wurtzite gallium mononitride, Li replacing Ga complexed with a N vacancy (Li_{Ga}–V_{N}), charge -1 by DFT (r2SCAN) (remark: the vacancy's electrons may be shared out unevenly) -> net atomic charge from Bader analysis for one N atom 4.1 Å from the center of the defect -1.61 e